When a 2D form of AsSbSeTe₂ [R3m] (3 layers) is calculated with r²SCAN (remark: doubtful), the ionization potential is 4.72 eV.